| Formula | Case | Method | Remark | Result |
|---|---|---|---|---|
| wurtzite ZnO with Al on 4.17% of the cation sites and compensating vacancies on 2.08% of the cation sites | stress-free, one quasi-random Zn45Al2O48 cell | PBEsol | not checked against measurements; the gap is narrow, which makes responses unsure | k_t² 7.8 % |
| gas-phase reaction IrF6 + H2O2 → Ir(OOH)F5 + HF | - | ωB97M-V//ωB97X-D3(BJ) | this method missed its lab check on activation energies; strong spin-orbit coupling is left out | transition-state enthalpy relative to the free reactants at 298 K for the quartet pathway -10.3 kJ/mol |
| a-HfOF2 | reaction Hf* + 4 F* + 2 Ga(NMe2)3(g) → Hf vacancy + HfF2(NMe2)2(g) + 2 GaF(NMe2)2(g) at a top Hf atom (originally bonded to 6 F), periodic surface cell, 1.39 nm² in area | rev-vdW-DF2//r2SCAN+rVV10 | r2SCAN+rVV10 missed its lab check on which materials etch; one site of one small amorphous model | ΔE_rxn per atom removed (overall reaction) 3.03 eV |
| perovskite SrTiO3/SrHfO3 (110) superlattice | layering 1/3 (cation planes), stress-free, SG P21, pseudocubic frame with a ≤ b, single-domain, 0 K, clamped lattice | LDA | not checked against measurements; the cell is polar, so this may be a frozen ferroelectric's response; omits the quantum motion that keeps real SrTiO3 non-polar | lowest principal static dielectric constant 27.7; middle eigenvalue of the static dielectric tensor 33.1; largest principal static dielectric constant 37.1 |
| β-Ga2O3 | nearest-neighbor V_O–Sn_Ga pair, Ga site of CN 6 (mean Ga–O 2.00 Å) plus O site of CN 4 (mean O–Ga 2.01 Å), net spin 1 μB at charge +2, 0 μB at charge +1, metastable at charges +2 and +1 | HSE06 | one charge is never the lowest (negative U); the pair isn't bound at some charges; such values missed their lab check | PL band width W(0 K) for electron capture by the +2 state 0.44 eV |
| single Zn atom adsorbed on Ta(100) | - | r2SCAN+rVV10 | this method missed its lab check on metal adatoms | adsorption energy relative to the free atom (negative = bound) -1.948 eV |
| amorphous multicomponent oxide with In, Ga and Zn cations in a mole ratio of 1:4:1 | O atom (bonded to 3 Ga; 2.98 Å from the defect) at an O vacancy (charge 0; the missing O was bonded to 3 Ga; nearest metals Ga at 1.5 Å, Ga at 1.7 Å, Ga at 2.5 Å, Ga at 3.3 Å and Ga at 3.5 Å) | r2SCAN | such values missed their lab check; a learned potential made the glass | ¹⁷O quadrupole coupling C_Q (eQV_zz/h) 4.73 MHz; quadrupolar asymmetry parameter ηQ 0.45 |
| Sb_3 on clean ZrN(100) | lowest-energy isomer identified, without surface reaction | RPBE | the same calculation in r2SCAN+rVV10 missed its lab check; the program warned about an electronic state | energy to remove one atom from the cluster as an isolated adatom 0.31 eV |
| α-cristobalite SiO2(101) surface with 4.9 single silanol groups per nm² | band of the Si-O stretch of OH bonded to Si (the higher in wavenumber of 2 such; 3 modes per cell) at the reacting site after the step O-SiMe3* + Sn(NMe2)4 → O-Sn(NMe2)3* + SiMe3(NMe2) (earlier: SiMe3(NMe2) binds at O-H and loses NMe2 as HNMe2), computational cell 1.6 nm² in area | r2SCAN+rVV10 | the product may have lower forms | mean length of the bonds involved in the stretch 1.612 Å; longitudinal interatomic force constant (Cartesian IFC) of the bond 28.0 eV/Å²; contribution of the assigned motion to the band 51 % |
| parallel bilayer of H-WTe2 on SnS2 sliding from AbC AbA to AbC BcB stacking | site order bottom to top, uppercase = anion, coherently strained layers | rev-vdW-DF2 | not checked against measurements; rough, as the gap is nearly or fully closed | Δ(V_vac,top − V_vac,bottom) 50.2 mV; half the magnitude of the change in 2D out-of-plane polarization on switching 0.222 pC/m |
| wurtzite GaN | nearest-neighbor Si_Ga–Mn_Ga pair, charge +1, Cs symmetry, local vibrational mode: the 7th highest of 8, in a phonon gap | r2SCAN | its lab check passed, but had no case like this | ²⁸Si→³⁰Si isotope shift of the harmonic frequency for the defect's Si atom -5.4 cm^-1 |
| amorphous In-Zn oxide (In:Zn = 1:1) | In atom (with a share of the trapped electrons; neighbours O at 2.14, 2.15 and 2.20 Å; nearest metal Zn at 2.71 Å; 1.45 Å from the defect) at an O vacancy (charge 0; the missing O was bonded to 1 In and 3 Zn; nearest metals In at 1.5 Å, Zn at 1.9 Å, Zn at 2.2 Å, Zn at 2.9 Å and Zn at 3.3 Å) | r2SCAN ΔSCF | not checked against measurements; a learned potential made the glass | core-electron binding energy shift ΔCEBE of In 3d from the In mean in the defect-free film -0.28 eV |